Relaxed structures from a DFT study of these cases:
- the open step along [11-2] on the (111) surface of Co (Fm-3m); unreconstructed, one layer high, from the vicinal (132) surface with terraces 4.9 Å wide
- the (132) surface of Co (Fm-3m); unreconstructed, vicinal to (111)

They can include metastable forms, forms that only their symmetry keeps from distorting, and reference structures, such as a clean host or a free molecule. Many lattices were held, and may come from another functional.

A slab (36 Co atoms, net moment 59.3 μB), relaxed in PBEsol:
36
Lattice="4.2404 0 0 -1.4135 5.2888 0 0 0 28.2" pbc="T T F"
Co -0.358 1.376 6.138
Co 1.755 2.448 6.549
Co -0.348 3.591 6.977
Co 1.78 4.715 7.363
Co 1.084 0.557 7.801
Co 3.187 1.698 8.326
Co 1.069 2.831 8.779
Co -1.061 3.971 9.235
Co 1.067 5.092 9.692
Co 0.367 0.944 10.158
Co 2.481 2.081 10.642
Co 0.353 3.209 11.1
Co 2.47 4.346 11.56
Co 1.768 0.188 12.012
Co -0.352 1.32 12.479
Co 1.764 2.453 12.944
Co -0.354 3.589 13.403
Co 1.767 4.726 13.87
Co 1.06 0.563 14.33
Co 3.181 1.7 14.797
Co 1.063 2.836 15.256
Co 3.179 3.969 15.721
Co 1.059 5.101 16.188
Co 0.357 0.943 16.64
Co 2.474 2.08 17.1
Co 0.346 3.208 17.558
Co 2.46 4.345 18.042
Co 1.76 0.197 18.508
Co 3.888 1.318 18.965
Co 1.758 2.458 19.421
Co -0.36 3.591 19.874
Co 1.743 4.731 20.399
Co 1.047 0.573 20.837
Co 3.175 1.698 21.223
Co 1.072 2.841 21.651
Co 3.185 3.913 22.062

A slab (26 Co atoms, net moment 43.2 μB), relaxed in PBEsol:
26
Lattice="4.2404 0 0 -1.4135 5.2888 0 0 0 23.6" pbc="T T F"
Co 3.163 1.749 6.157
Co 1.04 2.83 6.566
Co 3.173 3.966 6.991
Co 1.057 5.087 7.383
Co 0.366 0.933 7.81
Co 2.471 2.075 8.339
Co 0.347 3.206 8.794
Co 2.465 4.347 9.246
Co 1.769 0.184 9.709
Co -0.34 1.322 10.17
Co 1.773 2.455 10.658
Co -0.354 3.591 11.117
Co 1.767 4.728 11.569
Co 1.06 0.561 12.031
Co 3.181 1.698 12.483
Co 1.054 2.834 12.942
Co 3.167 3.967 13.43
Co 1.058 5.105 13.891
Co 0.362 0.942 14.354
Co 2.48 2.083 14.806
Co 0.356 3.214 15.261
Co 2.461 4.356 15.79
Co 1.77 0.202 16.217
Co -0.346 1.322 16.609
Co 1.787 2.459 17.034
Co -0.336 3.54 17.443
